[r2SCAN] Ba₃ZnRu₂O₉ (P3̄m1, #164): ab-plane hole mass = 3.2 m₀, hole mass parallel to the c-axis = 3.6 m₀
[r2SCAN+rVV10] NaLaIn₂Br₆ (R3, #146): ab-plane hole mass = 5.7 m₀, hole mass parallel to the c-axis = 3.4 m₀
[r2SCAN] LiSrAgGeS₄ (I4̄, #82): ab-plane hole mass = 0.67 m₀, hole mass parallel to the c-axis = 1.3 m₀
[r2SCAN+rVV10] CsCdInCl₆ (P312, #149): ab-plane hole mass = 7.0 m₀, hole mass parallel to the c-axis = 31 m₀
[r2SCAN] LaGa₃(BO₃)₄ (R32, #155): ab-plane hole mass = 3.8 m₀, hole mass parallel to the c-axis = 19 m₀
[r2SCAN] Ca₂AlRhO₅ (Cmc2₁, #36): effective hole mass parallel to b = 2.8 m₀, hole effective mass along a = 3.8 m₀, hole mass parallel to the c-axis = 4.4 m₀
[r2SCAN+rVV10] MnGaAlSe₄ (I4̄, #82): ab-plane hole mass = 2.1 m₀, hole mass parallel to the c-axis = 1.6 m₀
[r2SCAN+rVV10] Cs3B3Se10 (P-1): effective hole mass along a direction 15° from the a axis = 1.2 m₀, hole mass along an axis tilted 21° from [11̄0] = 2.3 m₀, hole effective mass at 2 degrees from the direction perpendicular to the ab plane = 32 m₀
[r2SCAN] PdF2 (P21/c): effective hole mass parallel to b = 2.5 m₀, effective hole mass along a direction 5° from the a axis = 3.8 m₀, hole effective mass at 5 degrees from the direction perpendicular to the ab plane = 12 m₀
[r2SCAN+rVV10] Cs3I2Cl (P-3m1): ab-plane hole mass = 3.4 m₀, hole mass parallel to the c-axis = 36 m₀
[r2SCAN] DyZnPO (R3̄m, #166): ab-plane hole mass = 0.33 m₀, hole mass parallel to the c-axis = 4.2 m₀
[r2SCAN+rVV10] Cs3Rb3CdBr8 (R-3m): ab-plane hole mass = 32 m₀, hole mass parallel to the c-axis = 21 m₀
[r2SCAN+rVV10] TlC₆OF₅ (P1̄, #2): hole effective mass at 19° from the b axis = 4.4 m₀, effective hole mass along a direction 15° from the a axis = 7.6 m₀, hole effective mass at 11 degrees from the direction perpendicular to the ab plane = 12 m₀
[r2SCAN] Ba₃Pb₂(BO₃)₃Br (C222₁, #20): hole mass parallel to the c-axis = 1.1 m₀, hole effective mass along a = 1.1 m₀, effective hole mass parallel to b = 2.2 m₀
[r2SCAN+rVV10] Rb(H₂)(SeH) (Pmc2₁, #26): hole effective mass along a = 0.57 m₀, hole mass parallel to the c-axis = 1.9 m₀
[r2SCAN] K₄Cu₃(HAsO₄)₂(AsO₄)₂ (P2₁/c, #14): hole mass along an axis tilted 5° from [101̄] = 29 m₀, hole mass along an axis tilted 7° from [101] = 38 m₀, effective hole mass parallel to b = 49 m₀
[r2SCAN] chalcopyrite CuBSe2 (I-42d): ab-plane hole mass = 0.67 m₀, hole mass parallel to the c-axis = 0.44 m₀
[r2SCAN] LiPmGeO4 (Pbcn): hole effective mass along a = 2.4 m₀, hole mass parallel to the c-axis = 2.6 m₀, effective hole mass parallel to b = 27 m₀
[r2SCAN+U] BaSr₂Fe₂O₆ (I4/mmm, #139): ab-plane hole mass = 0.87 m₀
[r2SCAN+U] Na₂CuMnF₈ (C2/m, #12): hole mass parallel to the c-axis = 11 m₀
[r2SCAN+rVV10] Rb4SnSiS6 (Cm): effective hole mass parallel to b = 7.0 m₀, m_h at 16° to the (100) plane normal = 12 m₀, effective mass of holes at 16° to the c-axis = 14 m₀
[r2SCAN+rVV10] C30H16Cl2CuN4O4 (P-1): effective mass of holes at 2° to the c-axis = 8.8 m₀, m_h at 11° to the (100) plane normal = 47 m₀
[r2SCAN] YSb₃O₉ (P2₁/m, #11): effective hole mass parallel to b = 5.0 m₀
[r2SCAN] CsCN₃O₆ (P2₁/c, #14): hole mass along an axis tilted 7° from [101̄] = 17 m₀, hole mass along an axis tilted 16° from [101] = 43 m₀, effective hole mass parallel to b = 46 m₀
[r2SCAN+rVV10] cesium sodium lanthanum chloride (C2/m, #12): effective hole mass parallel to b = 2.7 m₀, effective mass of holes at 2° to the c-axis = 3.0 m₀, m_h at 2° to the (100) plane normal = 4.0 m₀
[r2SCAN] Ag2Bi2SeS3 (Imm2): hole effective mass along a = 0.36 m₀, effective hole mass parallel to b = 0.46 m₀, hole mass parallel to the c-axis = 3.4 m₀
[r2SCAN+rVV10] C₁₀H₁₀Cl₂N₂O₈ (P2₁/c, #14): hole effective mass along a = 3.0 m₀
[r2SCAN+rVV10] ordered HfTe₀.₅Se₁.₅ (P3̄m1, #164): ab-plane hole mass = 0.18 m₀, hole mass parallel to the c-axis = 3.6 m₀
[r2SCAN+rVV10] C₆H₅N₃O₃ (P2₁/c, #14): effective hole mass parallel to b = 28 m₀, hole mass along an axis tilted 16° from [101] = 43 m₀
[r2SCAN+rVV10] Tl6SI4 (P4/mnc): ab-plane hole mass = 0.67 m₀, hole mass parallel to the c-axis = 0.22 m₀
[r2SCAN] RbGd(SO₄)₂ (P2/c, #13): effective mass of holes at 3° to the c-axis = 9.7 m₀, effective hole mass parallel to b = 31 m₀
[r2SCAN+U] ScTiV2O6 (R3): ab-plane hole mass = 19 m₀